Calculated properties

hybrid DFT (HSE06) gives ZrAgPdSn in No. 216 a DOS within ~0.4 eV of EF of 0.313 states/eV per atom.

r2SCAN+SOC predicts that Ti substituting for Nb in NbVGe2Sb2 in P4mm (1 in 4) has a DOS within ~0.4 eV of EF of 0.313 states/eV per atom.

BEEF-vdW gives Ta₃MoC₂ in No. 156 a DOS within ~0.4 eV of EF of 0.346 states/eV per atom.

DFT (LDA) gives the (010) surface of PdNi₃ in No. 12 (film 5.2 angstroms in thickness) an E_vac − EF of 4.60 eV.